Calculated properties

CoSi$_2$(111) without adsorbates, its outer trilayer consisting of one Co plane between two Si planes, surface Si atom (bonded to 3 Co and 2 Si, and to Cl of the adsorbate; level with the adsorbate-free surface's top heavy atom) beside reacted SiMeCl3 (split into CH3Cl2Si (on Co and Si) and Cl (on Co and Si)), adsorbate coverage of 0.91 per nm² | r2SCAN+rVV10 (remark: other products may be lower) | shortest bond length Si-Co 2.23 Å | longest bond length Si-Co 2.28 Å | shortest bond length Si-Si 2.55 Å | longest bond length Si-Si 2.57 Å | bond length Si-Cl (to the adsorbate) 2.37 Å